Simulation summary

PBEsol ΔSCF on r2SCAN geometries run on amorphous HfO2 capacitor with TiN(001) electrodes and 5.2 excess O atoms per nm², O atom (bonded to 1 Si at 1.66 Å and 2 Hf at 2.09 to 2.17 Å; bonded to the added Si; 3.9 Å into the amorphous HfO2 from the electrode's outer plane) at Si on Hf's site (3.1 Å into the amorphous HfO2 from the electrode's outer plane) in a stack (remark: atoms' shifts narrowly missed their lab check; one small model of the interface; the stack has a lower, rebuilt form; the shift's zero is unsure by a few tenths of an eV) finished: ΔBE(O 1s) vs. the defect-free a-HfO2 average at 3–5.5 Å from the metal = 0.32 eV, O 1s ΔBE, initial-state part (ref. mean line 3–5.5 Å from the metal in defect-free a-HfO2) = -0.10 eV, core-hole screening contribution to the O 1s binding energy shift, referenced to the average over sites 3–5.5 Å from the metal in defect-free a-HfO2 = 0.42 eV
r2SCAN+rVV10 run on perovskite-type SrTiO3, (111) film at +2% biaxial strain, space group Cc, pseudocubic axes a ≤ b ≤ c (remark: this method missed its lab check; functionals give different space groups; the cell is polar, so this may be a frozen ferroelectric's response; r2SCAN+rVV10 missed a lab check of how strain shifts anatase's soft mode; omits the quantum motion that keeps real SrTiO3 non-polar) finished: soft-mode frequency ω_s in the a direction = 48 cm-1, soft TO mode frequency for E ∥ b = 49 cm-1, soft-mode wavenumber along c = 48 cm-1, a-axis soft-mode contribution normalized to the a-axis ionic dielectric constant = 0.10, fractional soft-mode contribution to ε_ion along b = 0.22, Δε_soft/ε_ion along c = 0.10
rev-vdW-DF2 on r2SCAN+rVV10 geometries run on densified non-crystalline SiO2, one CH4 molecule, in the ring of 8 Si and 8 O forming one cell's limiting constriction, whose centre lies 1.65 Å from the nearest atom of the undistorted network, shortest contact 1.94 Å for H···O (remark: not checked against measurements; the glass is a bond-switching model) finished: permeation activation energy E_P (maximum along the most favorable pathway through the glass, measured from the free gas) = 2.75 eV, activation energy for diffusion, from the most stable site to the top of the easiest path through the glass = 2.78 eV
HSE06 on r2SCAN+rVV10 geometries run on bulk Hf0.5Zr0.5O2 (orthorhombic, Pca2_1, No. 29), ordered alloy, at +2% biaxial strain in its (111) plane (remark: not checked against measurements) finished: calculated band gap E_g = 5.70 eV
LAK on r2SCAN geometries run on amorphous In-Zn oxide (In:Zn = 1:5), H atom (neighbours In at 1.80 Å (which has 4 O), In at 1.90 Å (5 O); nearest O at 2.52 and 2.71 Å) at an O vacancy holding two H (charge 0; as two H on metals; the missing O was bonded to 3 In; nearest metals In at 2.0 Å, In at 2.3 Å, In at 2.8 Å, Zn at 3.5 Å and Zn at 3.6 Å) (remark: such values missed their lab check, which had only other elements; a learned potential made the glass) finished: quadrupolar coupling C_Q(²H) = 0.088 MHz, η (EFG) = 0.05
HSE06 hybrid DFT run on alpha-gallium nitride, iron at an interstitial site (Fe_{i}), charge +3, spin 5/2, about C3v symmetry, nucleus: N with 1 Fe at 1.94 Å and 4 Ga at 2.05 to 2.15 Å, 1.94 Å from the atom with the most spin, mean of 3 alike finished: ¹⁴N isotropic hyperfine coupling constant = 5.46 MHz, ¹⁴N anisotropic hyperfine constant b (A∥ = a + 2b) = -0.26 MHz, ¹⁴N quadrupole coupling constant e²qQ/h = 0.24 MHz, quadrupole asymmetry parameter = 0.12, N↑ − N↓ in the atom's Voronoi cell = 0.243 electrons, spin-up minus spin-down s occupation in the atom's PAW sphere = 0.012 electrons
r2SCAN + T-matrix and Boltzmann transport run on alpha-alumina (space group R-3c, No. 167), substitutional palladium impurity at the aluminum site (Pd_{Al}), charge state +1, free-carrier scattering neglected, defect concentration 1 × 10²⁰ cm⁻³, directionally averaged (remark: this method missed its lab check on dopants that give free carriers; the defect's scattering is probably a little low) finished: lattice thermal conductivity κ_L at 200 K = 51.8 W m⁻¹ K⁻¹, lattice thermal conductivity κ_L at 400 K = 22.8 W m⁻¹ K⁻¹, lattice thermal conductivity κ_L at 600 K = 15.4 W m⁻¹ K⁻¹
ωB97M-V without VV10//ωB97X-D3(BJ) run on gaseous Ir(NH2), name: amidoiridium finished: permanent dipole moment (PDM) = 0.08 D
transition-state theory on r2SCAN-D4//PBE0-D3(BJ) run on gas-phase reaction Mo(EtCp)2H2 + NH3 → Mo(EtCp)H2(NH2) + EtCpH (remark: not checked against measurements; the saddle lies below the separated products; the barrier from the reactants' complex may be much higher) finished: log10 of the pseudo-first-order rate constant in s⁻¹ at 100 Pa of co-reactant and 200 °C = -16.6, log10 of the pseudo-first-order rate constant in s⁻¹ at 100 Pa of co-reactant and 300 °C = -13.3, log10 of the pseudo-first-order rate constant in s⁻¹ at 100 Pa of co-reactant and 400 °C = -11.0
scalar-relativistic PBE0 run on isolated neutral Ru–Os atom pair, pair energy minus the sum of the isolated-atom energies, lowest state found (remark: not checked against measurements) finished: V(r = 0.4 Å) = 7577.4 eV, V(r = 0.45 Å) = 5256.7 eV, V(r = 0.5 Å) = 3714.1 eV, V(r = 0.6 Å) = 1999.4 eV, V(r = 0.7 Å) = 1144.8 eV, V(r = 0.8 Å) = 666.2 eV
r2SCAN + a Boltzmann-Landauer line model run on polycrystalline Cu (fcc) line with a 1 nm nonconducting liner, trench twice as deep as wide, 295 K, diffuse walls, grain length a third of the conductor's width (remark: not checked against measurements; some of the line model's inputs missed their lab checks; the grain boundaries' resistance may not be converged; the grain boundaries' resistance may depend on the cell) finished: interconnect line resistance per unit length, trench width 12 nm = 515 Ω/μm
r2SCAN+rVV10 run on amorphous WO3, OH coverage 4.1 nm⁻² (native WOx model), MoCl5 adsorbed on a full inhibitor layer of butylphosphonic acid (bound by BuPO3H2 + OH* → PC4H10O3* + H2O; 1.4 per nm²), less one molecule per cell,, lateral cell area: 1.46 nm² (remark: not checked against measurements; one patch of a glass that a learned potential made) finished: molecular adsorption energy (negative if bound) = -1.02 eV
optB88-vdW//rev-vdW-DF2 run on conversion of the ring species cyclo[C(CH2CH3)CH2CH2CHCHCH]* to cyclo[C(CH2CH3)CH2CHCHCHCH]* with release of H* onto Ru(10-15) (remark: the same calculation in rev-vdW-DF2 missed its lab check) finished: E_a from the adsorbed reactant = 0.32 eV, transition-state energy relative to the gas-phase reactant = -2.77 eV
PBEsol + Landauer transport run on Al-on-Mo substitutional defect at a C11b MoSi2 (112)/[1-10] symmetric tilt boundary, segregant areal density 4.89 nm^-2 (remark: the same calculation in r2SCAN missed its lab check on pure metals' clean boundaries; may not be converged; sensitive to the cell, as the crystal has few channels) finished: Δγ_GB (specific resistance change from the clean GB) = -1.8 fΩ m², AR = 11.9 fΩ m², mean electron reflectivity = 63.2 %, specific Landauer conductance (per unit area) = 0.05324 ×10¹⁵ S/m²
RPBE on r2SCAN geometries run on Ti5Si3 (space group P63/mcm), Mo on Ti's site, the lowest of the inequivalent sites, rich limits set by the pure elements or spontaneous vacancies, ignoring other compounds (remark: not checked against measurements) finished: solution energy of Mo under Ti-rich conditions, relative to bulk Mo = 0.14 eV, solution energy of Mo under Si-rich conditions, relative to bulk Mo = -1.06 eV
r2SCAN-D4//ωB97X-D3(BJ) run on GeF2 → GeF + F (gas phase) (remark: not checked against measurements) finished: bond dissociation energy at 0 K = 5.65 eV
r2SCAN meta-GGA run on Y,Ce-codoped polar orthorhombic (Pca2_1) HfO2 with Y on 12.5% and Ce on 6.25% of the cation sites and compensating vacancies on 3.12% of the O sites, cell and ions relaxed to zero stress, single Hf26Y4Ce2O62 SQS cell (remark: not checked against measurements; the polar phase is strongly distorted) finished: one third of the trace of the optical dielectric tensor = 4.74
HSE06 hybrid DFT run on beta-Si3N4 (space group P63/m), interstitial Ir, net spin 1 μB at charge 0 and 0 μB at charge -1 finished: offset ΔQ of the potential energy curve minima for charge states 0 and -1 = 5.84 amu^½ Å, max. atomic displacement, 0/-1 = 0.37 Å
r2SCAN+rVV10 run on a-SiOₓ (x = 1.5, Si44O66 model), one H2O molecule, at rest in the lowest-energy site of one cell, centered 2.79 Å from the nearest atom of the pristine glass, shortest contact H–O 2.07 Å (remark: the glass is a bond-switching model) finished: molecular Bader charge = -0.01 e, maximum bond length in the molecule = 0.972 Å, maximum host-atom displacement = 0.11 Å, host strain energy = 0.04 eV
optB88-vdW//rev-vdW-DF2 run on CCHCHCCHCO* on Rh(211) (remark: the same calculation in rev-vdW-DF2 missed its lab check) finished: ΔE_form with CH4, H2O and H2 gases as the energy reference = 5.89 eV
r2SCAN on r2SCAN+rVV10 geometries run on clean Pt(111) surface, O atom (in C9H9O3Ru; bonded to C; O-C 1.15 Å) of the adsorbed product of the step Ru(dmbd)(CO)3 → C9H9O3Ru* + H* (Ru(dmbd)(CO)3 dissociates at a C-H bond of one of the diene's methyls; dmbd = 2,3-dimethylbutadiene), adsorbed at an areal density of 0.94/nm² (remark: the program warned about the relaxation's electronic state; the product may have lower forms; a charge-transfer final state, so the main line may lie higher) finished: net Bader charge of the core-ionized oxygen atom, core-hole charge included = -0.71 e, gain in QTAIM electron population of the adsorbate due to the core hole (exaggerates the charge transfer) = 0.84
HSE06 on r2SCAN geometries run on amorphous In-Ga-Zn oxide (In:Ga:Zn = 2:1:3), Zn atom (bonded to 5 O; 3.33 Å from the defect) at an O vacancy holding one H (charge -1; as H on metal; the missing O was bonded to 1 In, 1 Ga and 2 Zn; nearest metals In at 1.9 Å, Ga at 1.9 Å, Zn at 2.4 Å, Zn at 2.4 Å and Zn at 3.4 Å) (remark: such values missed their lab check; a learned potential made the glass; it may ionize in a larger cell; metals trap two of the electrons, and in HSE06 such forms are almost never as stable as charge +1) finished: nuclear quadrupole coupling constant C_Q of ⁶⁷Zn = 35.8 MHz
ωB97M-V//r2SCAN+rVV10 run on EtSH adsorbed on hydroxylated monoclinic HfO2(-111), with 2.3 terminal OH, 2.3 bridging OH and 2.3 H2O per nm², intact molecule, surface coverage 0.76 nm^-2 (remark: not checked against measurements) finished: adsorption energy E_ads (negative = exothermic) = -0.96 eV
PBEsol on r2SCAN+rVV10 geometries run on shorted capacitor of polar (Pca21) Hf0.5Zr0.5O2 (001) on Ti-ended TiN(111) and under W(110), 8 cation planes thick, ordered alloy, rock-salt TiN and bcc W strained to fit the film, abrupt single-domain model, polarization counted from cubic fluorite, polarized away from the top interface (remark: the same calculation in HSE06 missed its lab check; the film became distorted at an interface) finished: electron Schottky barrier height with polarization pointing away from the interface = 1.12 eV, electron barrier Φ_e at the interface with positive bound polarization charge = 0.41 eV, p-type SBH (polarization away from the interface) = 2.88 eV, Schottky barrier for holes Φ_Bp (P toward the contact) = 3.59 eV
rev-vdW-DF2 run on Mo adlayer on the Si-terminated Mo5Si3(110) surface, simulation cell of 1.01 nm² in the surface plane finished: work function for an areal density of 1.0 adsorbates per nm² = 4.53 eV, average Bader charge per adsorbate at a coverage of 1.0 nm⁻² = 0.02 e, work function for an areal density of 14.9 adsorbates per nm² = 4.64 eV, average Bader charge per adsorbate at a coverage of 14.9 nm⁻² = 0.05 e, work function for an areal density of 17.9 adsorbates per nm² = 4.33 eV, average Bader charge per adsorbate at a coverage of 17.9 nm⁻² = 0.03 e
r2SCAN+rVV10 run on P21/c monoclinic phase of Hf0.5Zr0.5O2 with Sr dopants at 3.12% of cation sites and charge-neutralizing O vacancies at 1.56% of sites, on a (001) polar-phase template at +1% epitaxial strain, in its own energetically favored orientation, one Zr16Hf15SrO63 quasirandom configuration finished: CN_eff(O) = 3.4, mean bond length of oxygen atoms = 2.141 Å
ωB97M-V//ωB97X-D3(BJ) run on SeHI⁺ → SeH⁺ + I (gas phase) (remark: not checked against measurements) finished: dissociation energy (T = 0 K) = 2.44 eV
rev-vdW-DF2 run on CCHCHCHC* → CHCHCHC* + C* on Al/Sc-terminated Al3Sc(111) (remark: this method missed its lab check) finished: E_a from the adsorbed reactant = 1.29 eV
ωB97M-V/SMD//B3LYP-D4 run on the aqueous cleavage of the Ge-N bond of Ge(OH)3-NHGe(OH)3 (a cluster model of the oxidised surface of a nitride of Ge) by F⁻, 3 further explicit waters, etchant at 1 mol/L, associative path (remark: this method missed its lab check) finished: G_rel of the 4th TS (Ge–N bond-breaking step, 25 °C, separated reactants as reference) = 33.3 kJ/mol, Gibbs free energy change from the separated reactants to the product complex at 25 °C = -11.3 kJ/mol
r2SCAN meta-GGA run on melt-quenched amorphous InGaZnO4 (quench rate 270 K/ps), In atom (neighbours O at 2.03, 2.03, 2.09 and 2.41 Å; nearest metal In at 2.83 Å; 3.02 Å from the defect) at an O vacancy holding one H (charge 0; as H on metal; the missing O was bonded to 1 In, 1 Ga and 1 Zn; nearest metals Zn at 1.4 Å, Ga at 2.0 Å, In at 3.0 Å, In at 3.2 Å and Ga at 3.3 Å) (remark: a learned potential made the glass; it may ionize in a larger cell; this form is never the stable one in HSE06) finished: s-like net spin within the atom's PAW radius = 0.041 electrons, p-orbital spin population in the atom's PAW sphere = 0.041 electrons, d spin density integrated over the atom's PAW sphere = 0.013 electrons
HSE06 on r2SCAN+rVV10 geometries run on wurtzite Al0.75Sc0.25N with 16.7% Y on the cation sublattice, (0001) film, biaxial strain ε = +1%, one Al28Sc12Y8N48 quasirandom cell, lowest-lying unconstrained +P to −P path found, 48 f.u. (remark: not checked against measurements) finished: energy barrier for polarization reversal = 40.3 meV per formula unit
DFT (PBEsol) run on Ru at the Cu(111)/β-Si3N4(0001) coincidence interface, areal solute density 1/0.50 nm⁻², commensurate 9:1 surface cells, θ = 0°, ε(Si3N4) = -0.3%, -0.3% (remark: the same calculation in r2SCAN missed its lab check; an idealized interface, with no sites tried inside the Si3N4; the conductor would break within itself first; the fracture surfaces are metastable; includes a transfer of charge that parted faces wouldn't have) finished: Rice-Wang ΔW_sep per solute, solute retained on the cleaved Si3N4 surface (< 0 embrittling) = 1.07 eV